First-principles data

SevenNet-l3i5 (machine-learned potential) predicts that RuPdSi2 (P21) has a shear modulus (Hill average) of 44.39 GPa and a Young's modulus (Hill average) of 124.5 GPa.
PET-OMAD-S (machine-learned potential) predicts that HfWC (P3m1) has a shear modulus (Hill average) of 102.3 GPa, a Young's modulus (Hill average) of 266.0 GPa, an elastic constant C11 of 397.6 GPa, an elastic constant C12 of 116.2 GPa, an elastic constant C13 of 141.8 GPa and an elastic constant C33 of 406.3 GPa.
PET-MAD-S 1.6 (machine-learned potential) gives Ga2BAsSb2 (P3m1) a shear modulus (Hill average) of 42.83 GPa, a Young's modulus (Hill average) of 105.5 GPa, an elastic constant C11 of 124.2 GPa, an elastic constant C12 of 33.98 GPa, an elastic constant C13 of 31.00 GPa and an elastic constant C33 of 152.3 GPa.
MACE-MPA-0 (machine-learned potential) predicts that ordered LaNiGa1.5Al0.5 (Amm2) has a shear modulus (Hill average) of 41.26 GPa, a Young's modulus (Hill average) of 104.6 GPa, a Poisson's ratio (Hill average) of 0.268, a longitudinal speed of sound in a polycrystal of 4.484 km/s, a transverse speed of sound in a polycrystal of 2.526 km/s and an elastic Debye temperature of 306.9 K.
PET-OMat-S (machine-learned potential) predicts that HfMoN2 (P-3m1) has a shear modulus (Hill average) of 154.8 GPa, a Young's modulus (Hill average) of 390.8 GPa, an elastic constant C11 of 410.9 GPa, an elastic constant C12 of 113.9 GPa, an elastic constant C13 of 237.8 GPa and an elastic constant C33 of 573.2 GPa.
PET-OMat-S (machine-learned potential) predicts that Ni4GeSi3 (Pm) has a shear modulus (Hill average) of 59.03 GPa and a Young's modulus (Hill average) of 157.2 GPa.
MACE-MPA-0 (machine-learned potential) predicts that Nb2ZrRe (P2/m) has a shear modulus (Hill average) of 64.01 GPa, a Young's modulus (Hill average) of 174.1 GPa, a Poisson's ratio (Hill average) of 0.360, a longitudinal speed of sound in a polycrystal of 5.241 km/s, a transverse speed of sound in a polycrystal of 2.454 km/s and an elastic Debye temperature of 313.3 K.
GGA-PBEsol predicts that InGa2P3 (I-4m2) has a shear modulus (Hill average) of 44.13 GPa, a Young's modulus (Hill average) of 111.3 GPa, an elastic constant C11 of 144.2 GPa, an elastic constant C12 of 29.79 GPa and an elastic constant C13 of 57.52 GPa.
PET-OMAD-S (machine-learned potential) gives ordered Cd0.5Zn0.5Se (P-4m2) a shear modulus (Hill average) of 21.22 GPa, a Young's modulus (Hill average) of 56.51 GPa, an elastic constant C11 of 89.55 GPa, an elastic constant C12 of 29.13 GPa, an elastic constant C13 of 47.97 GPa and an elastic constant C33 of 75.09 GPa.
MACE-MPA-0 (machine-learned potential) gives CdCu3SnSiO8 (R3m) a shear modulus (Hill average) of 29.67 GPa, a Young's modulus (Hill average) of 82.19 GPa, an elastic constant C11 of 177.8 GPa, an elastic constant C12 of 120.0 GPa, an elastic constant C13 of 94.67 GPa and an elastic constant C33 of 130.1 GPa.
PET-OMat-S+D3(BJ) (machine-learned potential) gives ordered Hf0.5Zr0.5Cl4 (P2) a shear modulus (Hill average) of 6.06 GPa, a Young's modulus (Hill average) of 15.44 GPa and a Poisson's ratio (Hill average) of 0.274.
r²SCAN predicts that sulvanite-type copper niobium sulfide has a shear modulus (Hill average) of 26.28 GPa, a Young's modulus (Hill average) of 65.34 GPa, an elastic constant C11 of 98.36 GPa, an elastic constant C12 of 14.40 GPa and an elastic constant C44 of 19.03 GPa.